Compound	Case	Method	Binding energy (positive if they attract) (Lu_Hf(0) + Li_i(+1) → Lu_Hf–Li_i(+1)) [eV]	Binding energy (positive if they attract) (Lu_Hf(-1) + Li_i(+1) → Lu_Hf–Li_i(0)) [eV]
m-hafnium oxide	Li(i)-Lu(Hf) pair	PBE0	0.07	0.29